Task: estimate the r2SCAN + T-matrix and Boltzmann transport result for vanadium incorporated on the carbon sublattice in 3C-SiC (defect charge +1, 2S = 2, off-center V (vacancy-interstitial-like geometry), n_def = 1×10²⁰ cm⁻³, phonon-carrier scattering not included) (remark: this method missed its lab check on dopants that give free carriers; the defect's scattering is probably a little low; leaves out scattering by the defect's spin or reorientation; may not be converged in the phonon mesh).
Answer: lattice thermal conductivity at 200 K 226 W/(m K), lattice thermal conductivity at 400 K 136 W/(m K) and lattice thermal conductivity at 600 K 101 W/(m K)